Formula; Symmetry; Case; Method; Remark; Ionization potential [eV]
orthorhombic Al3 P1 Sb2; Imm2; (100)-oriented surface, 4.2 Å thick film; DFT (PBEsol); -; 5.40
B3 aluminum monophosphide; -; (110)-oriented surface, 9.7 Å thick film; DFT (PBEsol); -; 5.73
O1 S1 Sn2; -; freestanding sheet; hybrid DFT (HSE06); doubtful; 5.55
In6 S5 Te1; -; freestanding sheet; DFT (PBEsol); doubtful; 6.31
Cd2SnO4; Pbam; (010) surface, 14.9 Å film; DFT (PBEsol); -; 5.92
β-trisilicon tetranitride; -; (0001)-oriented surface, 4.4 Å thick film; HSE06@PBE; -; 6.75
GaAl4Sb5; R3m; (11-20) surface, 4.3 Å film; DFT (r2SCAN); -; 5.32
orthorhombic magnesium silicon diphosphide; Pna21; (010)-oriented surface, 8.1 Å thick film; DFT (PBE); -; 5.60
InS; P63/mmc; sheet, 1 layer; r2SCAN+D3(BJ); -; 6.64
t-hafnium(IV) oxide; -; (100)-oriented surface, 10.8 Å thick film; optB88-vdW; -; 6.08
tetragonal Pb2 S1 Se1; P4/nmm; (100)-oriented surface, 6.4 Å thick film; HSE06@PBE; -; 4.90
Ga1 In2 S3; -; freestanding sheet; HSE06@PBE; -; 6.87